Simulation summary

B2GP-PLYP-D3(BJ)//ωB97X-D3(BJ) run on gas-phase dissociative ionization e⁻ + ZrMeF3 → ZrMeF2 + F⁺ + 2 e⁻ (remark: not checked against measurements) finished: thermochemical threshold E_th(0 K) = 24.22 eV
ωB97M-V//ωB97X-D3(BJ) run on F-atom loss on electron ionization of gaseous ZrFCl3 (products: ZrCl3⁺ + F + 2 e⁻) (remark: not checked against measurements) finished: thermochemical threshold E_th(0 K) = 14.36 eV
B2GP-PLYP-D3(BJ)//ωB97X-D3(BJ) run on Cl-atom loss on electron ionization of gaseous CF2Cl (products: CF2⁺ + Cl + 2 e⁻) (remark: not checked against measurements) finished: thermochemical threshold E_th(0 K) = 13.34 eV
ωB97M-V//ωB97X-D3(BJ) run on gas-phase dissociative electron attachment e⁻ + Zn(OMe) → Zn + OCH3⁻ (remark: not checked against measurements) finished: thermochemical threshold E_th(0 K) = -0.40 eV
ωB97M-V//ωB97X-D3(BJ) run on the gas-phase ion-pair formation e⁻ + AlH(OSiMe3) → AlH⁺ + OSiMe3⁻ + e⁻ (remark: not checked against measurements) finished: thermochemical threshold E_th(0 K) = 9.41 eV
r²SCAN-D4//ωB97X-D3(BJ) run on gas-phase dissociative ionization e⁻ + i-Si4H10 → Si(SiH3)3⁺ + H + 2 e⁻ (remark: not checked against measurements) finished: thermochemical threshold E_th(0 K) = 10.79 eV
CCSD(T)//ωB97X-D3(BJ) run on dissociative electron capture by gaseous CuCl(NH3) to give Cu(NH3)⁻ and atomic chlorine (remark: not checked against measurements) finished: thermochemical threshold E_th(0 K) = 4.62 eV
r²SCAN-D4//ωB97X-D3(BJ) run on dissociative (e,2e) ionization of gas-phase SiCl3(SH) to SH⁺ and neutral SiCl3 (remark: not checked against measurements) finished: thermochemical threshold E_th(0 K) = 13.99 eV
PBE0-D3(BJ)//ωB97X-D3(BJ) run on gas-phase ion-pair formation e⁻ + Sc(MeCp)2 → Sc(MeCp)⁺ + MeCp⁻ + e⁻ (remark: not checked against measurements) finished: thermochemical threshold E_th(0 K) = 8.14 eV
PBE0-D3(BJ)//ωB97X-D3(BJ) run on gas-phase dissociative ionization e⁻ + SnMe(NMe2)2 → SnMe(NMe2) + NMe2⁺ + 2 e⁻ (remark: not checked against measurements; a ground state's spin is unsure; the ion is taken intact, though it has a lower isomer) finished: thermochemical threshold E_th(0 K) = 9.70 eV
B2GP-PLYP-D3(BJ)//ωB97X-D3(BJ) run on dissociative electron capture by gaseous Si(SiH3)F2 to give Si(SiH3)F⁻ and atomic fluorine (remark: not checked against measurements) finished: thermochemical threshold E_th(0 K) = 4.18 eV
r²SCAN-D4//ωB97X-D3(BJ) run on gas-phase dissociative ionization e⁻ + Mo(iPrCp)2H → Mo(iPrCp)2 + H⁺ + 2 e⁻ (remark: not checked against measurements) finished: thermochemical threshold E_th(0 K) = 16.24 eV
CCSD(T)//ωB97X-D3(BJ) run on electron-induced dipolar dissociation of gaseous FeOBr into Br⁻ and FeO⁺ (remark: not checked against measurements; some of this molecule's thresholds have a large triples correction) finished: thermochemical threshold E_th(0 K) = 8.81 eV
PBE0-D3(BJ)//ωB97X-D3(BJ) run on electron-induced dipolar dissociation of gaseous PS2 into S⁻ and PS⁺ (remark: not checked against measurements) finished: thermochemical threshold E_th(0 K) = 9.39 eV
ωB97M-V//ωB97X-D3(BJ) run on dipolar dissociation (DD) channel e⁻ + C2H3 → [CH]⁻ + [CH2]⁺ + e⁻ (gas phase), parent molecule: vinyl radical (remark: not checked against measurements) finished: thermochemical threshold E_th(0 K) = 16.09 eV
PBE0-D3(BJ)//ωB97X-D3(BJ) run on the gas-phase dissociative electron attachment e⁻ + NbOCl → NbCl + O⁻ (remark: not checked against measurements) finished: thermochemical threshold E_th(0 K) = 5.92 eV